Simulation summary

compound	symmetry	case	theory	work function φ [eV]
orthorhombic LuAlSi	Cmcm, orthorhombic	(100) surface, 7.9 Å thick	optB88-vdW	3.60
TiRh6Al5	Cmmm	(010) surface, 12.6 Å film	DFT-PBEsol	4.98
rhombohedral Ni3Se2	R32	(10-10) surface, 8.6 Å film	DFT-r2SCAN	4.97
monoclinic Ba6PN2	C2/m, monoclinic	(010) surface, 6.2 Å thick	DFT-r2SCAN	2.36